DFT results

compound & space group & functional & calculated band gap [eV] \\
\hline
Sc$_2$AgCu & Cmcm, No. 63 & rMS-RPBEl & 0.00 \\
BaMg2Sb2 & I4/mmm & PBE0 & 1.58 \\